First-principles data

We ran HSE06-D3(BJ)//r²SCAN+rVV10 on the reaction O-H* + O-Si(SiCl3)Cl2* → (O)2Si(SiCl3)Cl* + HCl (later ligand exchange; following O-H* + Si2Cl6 → O-Si(SiCl3)Cl2* + HCl; the grafted Si is bonded to two O and one OH of the surface; SiCl3 = trichlorosilyl) on monoclinic HfO2(001) bearing 7.6 bridging OH per nm² (hydroxylated) (1.06 nm² surface cell) (remark: r2SCAN+rVV10 missed its lab check on barriers; the path ends above the lowest product, and the step's own rise may be far lower; the products lie above the transition state; the saddle covers only part of the step; the saddle may be that of another motion) and found that its overall barrier (largest rise from any state to a later one, desorption included) is 2.22 eV.
When outward oxygen transport at the (111)-oriented iridium surface (most weakly bound atom of a 15.5 atoms/nm² O adlayer (9 per cell), the rest remaining adsorbed, from its most stable site at a depth of 2.15–4.3 Å to its most stable subsurface site within 2.15 Å of the surface) is calculated with rev-vdW-DF2 (remark: not checked against measurements; a lower route may have been missed; the saddle leads to a state with a displaced host atom), the overall barrier (without zero-point energy) is 2.44 eV, the zero-point correction to the barrier is -0.03 eV and the rate prefactor (300 °C) is 8.7e+12 s⁻¹.
When inward diffusion of O at the Ti(0001) surface (1.9 O atoms/nm², from its most stable site up to 2.15 Å deep to that 2.15 to 4.3 Å deep) is calculated with r²SCAN+rVV10 on rescaled rev-vdW-DF2 geometries (remark: the same calculation in rev-vdW-DF2 missed its lab check; magnetic, but relaxed without spin; a lower route may have been missed), the overall barrier (without zero-point energy) is 1.61 eV.
When the ligand transfer F* + B(NMe2)3 → NMe2* + BF(NMe2)2, which hands NMe2 to a top Ga atom (originally bonded to 3 F and 2 O) on fluorinated β-Ga2O3(010), with 11.6 F per nm² (1.37 nm² cell) is calculated with r²SCAN+rVV10 (remark: this method missed its lab check on barriers; a lower path may exist; a more strongly bound state lies off this path; the surface is metastable, as it has a lower form), the overall barrier (largest rise from any state to a later one, desorption included) is 0.87 eV.
When inward diffusion of O on Ni-terminated δ-Ni2Si (100) (b < a < c setting, least strongly bound atom of a 9.6 nm⁻² O adlayer (5/cell), the rest staying adsorbed, lowest-energy surface site → lowest-energy site ≤ 2.15 Å deep) is calculated with RPBE on rescaled rev-vdW-DF2 geometries (remark: not checked against measurements; metastable, as a structure with another adatom moved lies lower; magnetic, but relaxed without spin; the highest saddle may be that of a move along the surface; the saddle leads to a state with another adatom moved), the overall barrier (without zero-point energy) is 0.84 eV.
When outward hydrogen transport at the (100)-oriented rhodium surface (most weakly bound atom of a 15.5 atoms/nm² H adlayer (9 per cell), the rest remaining adsorbed, from its most stable site at a depth of 2.15–4.3 Å to its most stable subsurface site within 2.15 Å of the surface) is calculated with BEEF-vdW on rescaled rev-vdW-DF2 geometries (remark: not checked against measurements), the overall barrier (without zero-point energy) is 0.42 eV.
We ran r²SCAN+rVV10 on rescaled rev-vdW-DF2 geometries on diffusion of subsurface C toward the Si/Ti-terminated Ti5Si3(0001) surface (2.1 C atoms/nm², from the lowest-energy site at a depth of 2.15–4.3 Å to the lowest-energy site within 2.15 Å below the surface) (remark: not checked against measurements; the slab may have a lower magnetic state) and found that its overall barrier (without zero-point energy) is 3.58 eV.
When the ligand transfer F* + GaCl3 → Cl* + GaFCl2, which hands Cl to a top Al atom (originally bonded to 3 O and 3 F) on fluorinated α-Al2O3(0001), with 15.3 F per nm² (1.37 nm² cell) is calculated with r²SCAN+rVV10 (remark: this method missed its lab check on barriers; a surface atom is also pulled from its site; the product has a lower form), the overall barrier (largest rise from any state to a later one, desorption included) is 3.60 eV.